First-principles data

At the transition-state theory on optB88-vdW//r2SCAN+rVV10 level, the reaction O-[C5H13O2Si]* + MoCl5 → O-MoCl4* + [C5H13O2Si]Cl* at a full inhibitor layer of trimethoxy(propyl)silane (bound by Si(nPr)(OMe)3 + H* → SiC5H13O2* + CH4O; 2.3 per nm²), less one molecule per cell, on hydroxylated m-ZrO2(-111) with 4.5 bridging OH/nm² (A = 1.33 nm², P = 10 Pa) (remark: not checked against measurements; an unconfirmed saddle; other bonds change too; with estimated vibrations) shows a decadic logarithm of the rate coefficient in s⁻¹ for reaction out of the adsorbed state at 400 °C of 7.2.
According to rev-vdW-DF2//r2SCAN+rVV10, an inhibitor layer of aniline (bound by aniline → C6H6N* + ½ H2) on Mo(110), with half a layer of O in threefold hollows (2×1) (1.82 nm² cell) (remark: r2SCAN+rVV10 missed its lab check on layers' densities and losses) has a reaction energy per added molecule from 0 to 0.6 per nm² of -1.21 eV.